DFT results

LC-ωPBE-D3(BJ)/SMD//B3LYP-D4 predicts that Si–O bond rupture by aqueous HF2⁻ attack on borosilicate glass modeled as the SiF3–OB(OH)3⁻ cluster (extra explicit waters: 3, etchant: 1 M, mechanism: associative) (remark: this method missed its lab check; continuum solvation is poor at so high a charge) has a complexation free energy at 25 °C (reactant complex minus separated reactants) of 32.3 kJ mol⁻¹, a G(TS1) − G(separated reactants) for Si–F formation at 25 °C of 41.3 kJ mol⁻¹, a free-energy difference at 25 °C (first intermediate, an adduct, minus separated reactants) of -1.0 kJ mol⁻¹, a G_rel of the second TS (H transfer and Si–O bond formation, 25 °C, zero at the isolated reactants) of 26.2 kJ mol⁻¹, a relative free energy at 25 °C of the adduct formed as the second intermediate, with the sum of the isolated reactants set to zero of -1.4 kJ mol⁻¹ and a Gibbs free energy of TS3 (H transfer) relative to the separated reactants at 25 °C of -1.9 kJ mol⁻¹.